Crystal  Space group  Case  Method  Remark  CBM effective mass [m₀]  lab value
ordered PbS0.5Se0.25Te0.25  P2/m  ε_biax = -0.5% in the (001) plane  DFT (PBE)  doubtful: the gap is so narrow that the bands may be inverted  0.14  -
InBN2  R-3m  -  DFT (PBE)  -  0.75  -
PbGeSSe  Pmc21  ε_biax = -1% in the (010) plane  PW91  doubtful  0.22  -
InGaAlN3  Cm  -  DFT (PBE)  -  0.15  -
matlockite (PbFCl)  P4/nmm  ε_biax = -1.5% in the (001) plane  DFT (PBE)  -  0.47  -
ordered ScIn0.5Ga0.5O3  P-3m1  ε_[11-20] = -1.5%, uniaxial  DFT (PBEsol)  -  0.27  -
Pb3ZrTi2O9  Cmm2  +4.5% [010]/[100] shear strain  DFT (PBE)  doubtful  1.17  -
ordered In0.25Al0.75N  Cm  uniaxially strained by +3% along [010], zero transverse strain  LAK  -  0.26  -
trigonal tellurium  -  -  r2SCAN+D3(BJ)-ATM  -  0.07  electron mass = 0.08 m_e (density-of-states)
ordered Al2BiAs0.5Sb0.5  P-42m  -  r2SCAN meta-GGA  -  0.06  -
Lu3C2I  P-3m1  -  PW91  -  0.28  -
HfZrS4  P2/m  -1% biaxial strain in the (100) plane  DFT (PBE)  doubtful  0.50  -